Task: estimate the r2SCAN result for one impact of a neutral 25 eV Cl atom on fluorinated (-111) facet of m-HfO2 carrying 18.3 F per nm² (vertical incidence, aimed 0.1 Å from the highest Hf, line passing 0.54 Å from an F at z = +1.8 Å and 0.10 Å from an Hf at z = 0 (z up from the top), slab 0 K) (remark: not checked against measurements; one trajectory, not a mean).
Answer: residual energy change of the relaxed slab with the Cl and everything it emitted, at rest, versus the pristine slab and the isolated projectile 2.78 eV